Computed values

formula; space group; functional; remark; alloy formation enthalpy from the P4/nmm parent compounds KCaAs and KCaBi [meV atom⁻¹]
K4Ca4BiAs3; I4mm; HSE; doubtful: it includes the strain energy of another functional's geometry; 8.308